Relaxed structures from a DFT study of these cases:
- (1-ethyl-1,4-cyclohexadiene)(ethylbenzene)ruthenium adsorbed on a full inhibitor layer of acetylacetone (enol) (bound by Hacac → C5H7O2* + ½ H2; 2.7 per nm²) on bare Cu(111)
- the reaction [C5H7O2]* + Ru(PhEt)(Et-chd) → [C5H7O2]Ru(PhEt)* + Et-chd (Ru(PhEt)(Et-chd) = (1-ethyl-1,4-cyclohexadiene)(ethylbenzene)ruthenium) at a full inhibitor layer of acetylacetone (enol) (bound by Hacac → C5H7O2* + ½ H2; 2.7 per nm²) on bare Cu(111)
- the reaction Ru(PhEt)(Et-chd) → Ru(PhEt)* + Et-chd* (Ru(PhEt)(Et-chd) = (1-ethyl-1,4-cyclohexadiene)(ethylbenzene)ruthenium) at a full inhibitor layer of acetylacetone (enol) (bound by Hacac → C5H7O2* + ½ H2; 2.7 per nm²) on bare Cu(111)
- (1-ethyl-1,4-cyclohexadiene)(ethylbenzene)ruthenium adsorbed on a full inhibitor layer of acetylacetone (enol) (bound by Hacac → C5H7O2* + ½ H2; 2.7 per nm²), less one molecule per cell, on bare Cu(111)
- the reaction Ru(PhEt)(Et-chd) → Ru(Et-chd)* + PhEt* (Ru(PhEt)(Et-chd) = (1-ethyl-1,4-cyclohexadiene)(ethylbenzene)ruthenium) at a full inhibitor layer of acetylacetone (enol) (bound by Hacac → C5H7O2* + ½ H2; 2.7 per nm²), less one molecule per cell, on bare Cu(111)
- the reaction Ru(PhEt)(Et-chd) → Ru(PhEt)* + Et-chd* (Ru(PhEt)(Et-chd) = (1-ethyl-1,4-cyclohexadiene)(ethylbenzene)ruthenium) at a full inhibitor layer of acetylacetone (enol) (bound by Hacac → C5H7O2* + ½ H2; 2.7 per nm²), less one molecule per cell, on bare Cu(111)
- the reaction [C5H7O2]* + Ru(PhEt)(Et-chd) → [C5H7O2]Ru(PhEt)* + Et-chd (Ru(PhEt)(Et-chd) = (1-ethyl-1,4-cyclohexadiene)(ethylbenzene)ruthenium) at a full inhibitor layer of acetylacetone (enol) (bound by Hacac → C5H7O2* + ½ H2; 2.7 per nm²), less one molecule per cell, on bare Cu(111)

They can include metastable forms and reference structures, such as a clean host or a free molecule. Learned potentials proposed many of the starting structures, and made any amorphous part.

A slab (C15Cu108H21O6), relaxed in r2SCAN+rVV10 with the first 54 atoms held:
150
Lattice="13.0813 0 0 -6.5407 11.3288 0 0 0 25" pbc="T T F"
Cu 2.907 0 6
Cu 7.267 0 6
Cu 11.628 0 6
Cu 0.727 1.259 6
Cu 5.087 1.259 6
Cu 9.448 1.259 6
Cu -1.454 2.518 6
Cu 2.907 2.518 6
Cu 7.267 2.518 6
Cu 0.727 3.776 6
Cu 5.087 3.776 6
Cu 9.448 3.776 6
Cu -1.454 5.035 6
Cu 2.907 5.035 6
Cu 7.267 5.035 6
Cu -3.634 6.294 6
Cu 0.727 6.294 6
Cu 5.087 6.294 6
Cu -1.454 7.553 6
Cu 2.907 7.553 6
Cu 7.267 7.553 6
Cu -3.634 8.811 6
Cu 0.727 8.811 6
Cu 5.087 8.811 6
Cu -5.814 10.07 6
Cu -1.453 10.07 6
Cu 2.907 10.07 6
Cu 1.454 0 8.056
Cu 5.814 0 8.056
Cu 10.174 0 8.056
Cu -0.727 1.259 8.056
Cu 3.634 1.259 8.056
Cu 7.994 1.259 8.056
Cu 1.454 2.518 8.056
Cu 5.814 2.518 8.056
Cu 10.174 2.518 8.056
Cu -0.727 3.776 8.056
Cu 3.634 3.776 8.056
Cu 7.994 3.776 8.056
Cu -2.907 5.035 8.056
Cu 1.454 5.035 8.056
Cu 5.814 5.035 8.056
Cu -0.727 6.294 8.056
Cu 3.634 6.294 8.056
Cu 7.994 6.294 8.056
Cu -2.907 7.553 8.056
Cu 1.454 7.553 8.056
Cu 5.814 7.553 8.056
Cu -5.087 8.811 8.056
Cu -0.727 8.811 8.056
Cu 3.634 8.811 8.056
Cu -2.907 10.07 8.056
Cu 1.454 10.07 8.056
Cu 5.814 10.07 8.056
Cu 2.165 1.249 10.082
Cu 6.544 1.255 10.106
Cu 10.895 1.258 10.102
Cu -0.011 2.513 10.105
Cu 4.368 2.501 10.071
Cu 2.166 3.763 10.102
Cu 6.558 3.768 10.149
Cu 10.883 3.757 10.114
Cu 0.005 5.011 10.099
Cu 4.36 5.023 10.072
Cu 8.696 5.009 10.131
Cu -2.194 6.281 10.067
Cu 2.173 6.28 10.084
Cu -0.008 7.536 10.08
Cu 4.356 7.534 10.073
Cu 8.694 7.557 10.139
Cu -2.211 8.794 10.113
Cu 2.168 8.787 10.077
Cu 6.546 8.807 10.141
Cu -4.382 10.043 10.142
Cu -0.009 10.045 10.074
Cu 4.351 10.068 10.084
Cu -2.18 11.305 10.075
Cu 2.177 11.321 10.096
Cu 6.533 11.318 10.123
Cu 8.709 2.499 10.153
Cu 6.552 6.285 10.151
Cu 2.93 0.019 12.078
Cu 5.066 1.224 12.106
Cu 0.775 1.252 12.118
Cu -1.451 2.52 12.123
Cu 2.936 2.512 12.098
Cu 5.039 3.773 12.08
Cu 2.902 5.032 12.131
Cu -1.441 5.062 12.084
Cu -3.615 6.292 12.074
Cu 0.73 6.291 12.135
Cu 5.028 6.277 12.109
Cu -1.43 7.525 12.11
Cu 2.878 7.522 12.129
Cu 0.712 8.771 12.132
Cu 5.019 8.78 12.075
Cu 2.86 9.994 12.107
Cu -1.437 10.052 12.109
Cu 0.703 11.25 12.109
Cu 5.058 11.257 12.116
Cu 9.389 1.169 12.152
Cu 7.238 2.436 12.21
Cu 0.762 3.82 12.181
Cu 9.454 3.751 12.161
Cu 7.253 7.551 12.23
Cu -3.601 8.784 12.22
Cu -5.844 10.131 12.243
Cu 7.222 5.053 12.268
O 10.783 1.201 13.699
O 0.05 2.569 13.741
O 6.931 2.506 14.211
O 9.508 3.825 14.164
O 6.935 7.851 14.222
O -3.551 9.154 14.219
C 7.376 4.832 14.533
C -5.689 10.178 14.505
C 6.573 3.654 14.608
C 8.808 4.797 14.576
C 6.58 9.005 14.599
C -4.257 10.125 14.601
H 4.516 3.096 14.8
H 4.508 8.489 14.799
H 3.985 0.064 14.92
H 6.929 5.731 14.938
H -2.549 6.034 14.859
H -6.142 11.078 14.907
C 10.78 1.388 14.971
C -0.168 2.649 15.008
H 8.981 6.884 15.118
H 2.414 0.87 15.21
C 9.515 5.943 15.243
C 5.233 3.759 15.29
H 4.85 4.779 15.302
C 5.249 9.123 15.291
H 4.895 10.151 15.336
C -3.568 11.266 15.305
H 8.724 1.572 15.37
H 0.616 4.561 15.434
H 2.764 11.249 15.397
H 1.802 3.278 15.52
C 11.839 2.018 15.638
C 9.557 0.942 15.697
C 0.768 3.529 15.771
H 5.355 3.416 16.324
H 9.574 5.722 16.315
H 5.373 8.756 16.316
H -3.5 11.015 16.37
H 11.745 2.144 16.709
H 9.665 1.001 16.779
H 0.618 3.475 16.848

A slab (C23Cu108H31O6Ru), relaxed in r2SCAN+rVV10 with the first 54 atoms held:
169
Lattice="13.0813 0 0 -6.5407 11.3288 0 0 0 27.5" pbc="T T F"
Cu 2.907 0 6
Cu 7.267 0 6
Cu 11.628 0 6
Cu 0.727 1.259 6
Cu 5.087 1.259 6
Cu 9.448 1.259 6
Cu -1.454 2.518 6
Cu 2.907 2.518 6
Cu 7.267 2.518 6
Cu 0.727 3.776 6
Cu 5.087 3.776 6
Cu 9.448 3.776 6
Cu -1.454 5.035 6
Cu 2.907 5.035 6
Cu 7.267 5.035 6
Cu -3.634 6.294 6
Cu 0.727 6.294 6
Cu 5.087 6.294 6
Cu -1.454 7.553 6
Cu 2.907 7.553 6
Cu 7.267 7.553 6
Cu -3.634 8.811 6
Cu 0.727 8.811 6
Cu 5.087 8.811 6
Cu -5.814 10.07 6
Cu -1.453 10.07 6
Cu 2.907 10.07 6
Cu 1.454 0 8.055
Cu 5.814 0 8.055
Cu 10.174 0 8.055
Cu -0.727 1.259 8.055
Cu 3.634 1.259 8.055
Cu 7.994 1.259 8.055
Cu 1.454 2.518 8.055
Cu 5.814 2.518 8.055
Cu 10.174 2.518 8.055
Cu -0.727 3.776 8.055
Cu 3.634 3.776 8.055
Cu 7.994 3.776 8.055
Cu -2.907 5.035 8.055
Cu 1.454 5.035 8.055
Cu 5.814 5.035 8.055
Cu -0.727 6.294 8.055
Cu 3.634 6.294 8.055
Cu 7.994 6.294 8.055
Cu -2.907 7.553 8.055
Cu 1.454 7.553 8.055
Cu 5.814 7.553 8.055
Cu -5.087 8.811 8.055
Cu -0.727 8.811 8.055
Cu 3.634 8.811 8.055
Cu -2.907 10.07 8.055
Cu 1.454 10.07 8.055
Cu 5.814 10.07 8.055
Cu 2.166 1.249 10.074
Cu 6.534 1.259 10.143
Cu 10.901 1.254 10.106
Cu -0.017 2.511 10.113
Cu 4.364 2.488 10.093
Cu 6.544 3.743 10.1
Cu 2.157 3.766 10.099
Cu 10.88 3.754 10.133
Cu -0.008 5.01 10.102
Cu 4.347 5.021 10.069
Cu 8.723 5.019 10.091
Cu -2.181 6.291 10.079
Cu 2.168 6.28 10.078
Cu 6.535 6.304 10.095
Cu -0.019 7.534 10.088
Cu 4.349 7.538 10.072
Cu 8.707 7.552 10.136
Cu -2.193 8.8 10.113
Cu 2.144 8.786 10.089
Cu 6.551 8.801 10.144
Cu -4.37 10.041 10.137
Cu -0.014 10.05 10.071
Cu 4.352 10.063 10.078
Cu -2.156 11.32 10.113
Cu 2.177 11.319 10.088
Cu 6.538 11.309 10.12
Cu 8.707 2.497 10.157
Cu 2.923 0.03 12.066
Cu 9.411 1.148 12.133
Cu 0.757 1.232 12.103
Cu 2.914 2.525 12.084
Cu 5.052 3.805 12.073
Cu -1.448 5.049 12.113
Cu 2.898 5.033 12.136
Cu 7.231 5.037 12.053
Cu -3.61 6.275 12.105
Cu 0.73 6.272 12.109
Cu 5.043 6.276 12.108
Cu 2.88 7.518 12.115
Cu 5.036 8.774 12.081
Cu 2.874 9.984 12.092
Cu 5.082 11.244 12.113
Cu 0.725 11.262 12.083
Cu 5.067 1.259 12.233
Cu 7.259 2.486 12.242
Cu 11.619 2.517 12.151
Cu 0.749 3.801 12.192
Cu 9.461 3.81 12.179
Cu -1.45 7.508 12.189
Cu 7.266 7.495 12.22
Cu -3.582 8.78 12.19
Cu 0.678 8.778 12.151
Cu -1.437 10.076 12.173
Cu 7.255 10.082 12.246
O 10.747 1.216 13.746
O 0.049 2.574 13.847
O 8.52 3.288 13.912
O 6.044 2.007 14.066
O 7.073 7.548 14.278
O -3.619 9.081 14.271
Ru -1.485 8.822 14.407
H 0.994 7.175 14.529
H 1.383 9.622 14.455
C 6.582 8.647 14.65
C 7.266 9.904 14.579
C -4.408 10.044 14.59
H 3.713 0.156 14.728
H 3.713 2.964 14.725
H 9.034 5.883 14.685
H 2.066 0.848 14.808
C 5.819 2.905 14.948
C 8.057 4.003 14.871
H 4.62 7.823 14.896
H 6.715 10.768 14.937
C 10.694 1.451 15.005
C 2.697 0.006 15.1
C -0.262 2.743 15.077
C 0.343 7.831 15.099
C 0.564 9.23 15.05
H 8.598 1.187 15.194
H 4.703 9.587 15.168
H 0.862 4.526 15.307
C 5.223 8.637 15.301
C 6.768 3.842 15.387
C 8.952 5.067 15.417
C 4.442 2.944 15.545
H 9.956 4.655 15.554
C 9.505 0.909 15.736
C 11.686 2.176 15.678
C -0.311 10.109 15.743
H 3.017 11.144 15.738
H -0.186 11.183 15.667
C 0.663 3.612 15.876
H -0.896 6.223 15.876
C -0.722 7.292 15.865
H 1.626 3.107 15.99
H 4.262 2.03 16.117
H 4.29 3.809 16.188
H 6.46 4.532 16.162
H -3.817 11.302 16.196
H 8.571 5.482 16.348
H -4.42 7.943 16.336
H 5.36 8.468 16.376
C -1.36 9.552 16.511
C -1.567 8.146 16.604
H 11.539 2.357 16.735
H 9.448 1.262 16.765
H 0.27 3.857 16.862
H -2.049 10.215 17.019
H -2.662 6.492 17.342
C -4.035 8.147 17.334
C -2.632 7.572 17.5
H -4.055 9.227 17.494
H 8.369 7.7 18.065
H -2.298 7.721 18.534
